Q: What does PBEsol give for monoclinic ordered In₀.₅Ga₀.₅P₀.₅As₀.₅ (Cm, #8)?
A: The average of the 4 shortest interatomic distances from the As site is 2.534 angstrom.

Q: What does PBE give for monoclinic Ga₃In₃AsSb₅ (Cm, #8)?
A: The average of the 4 shortest interatomic distances from the As site is 2.655 angstrom.

Q: What does r²SCAN give for monoclinic B₆N₅As (Cm, #8)?
A: The average of the 4 shortest interatomic distances from the As site is 1.881 angstrom.

Task: estimate the PBE result for AsGa2BN4 (Pm).
Answer: average of the 4 shortest interatomic distances from the As site 2.109 angstrom

Task: estimate the PBE+D3(BJ) result for monoclinic CdAsTe₃ (C2/m, #12).
Answer: average of the 4 shortest interatomic distances from the As site 2.572 angstrom

Q: What does PBE give for monoclinic AlGa₅As₆ (Cm, #8)?
A: The average of the 4 shortest interatomic distances from the As site is 2.489 angstrom.